First-principles data

[PBEsol] La_Si substitution in amorphous HfO2 and amorphous SiO2 stacked between TiN(001) electrodes with 1.7 more O atoms per nm², 3.5 Å from the electrode's outer plane at interface 2 (with the amorphous SiO2), in the amorphous SiO2, at a site bonded to 4 O, 8.6×10¹³ per cm² (remark: one site in one model; the defect moves or rebonds away from this site; includes another atom's leaving its site): number of Bader electrons that the electrode gains from the defect = -0.34, Bader charge of the La atom = 2.14 e
[LAK] H substituting for O in amorphous Al2O3 sandwiched between Ru(0001) electrodes, 8.1 Å from the electrode's outer plane at interface 1, in the amorphous Al2O3, at a site bonded to 3 Al, 10.5×10¹³ per cm² (remark: one site in one model; includes another atom's leaving its site): number of Bader electrons that the electrode gains from the defect = 0.70, Bader charge of the H atom = -0.81 e